Calculated properties

formula, symmetry, method, density [g/cm^3], energy relative to competing phases [meV atom⁻¹], cohesive energy per atom [eV/atom]
orthorhombic ZrP2S7, "Fddd, no. 70", r2SCAN+rVV10, 2.62, -16, 4.20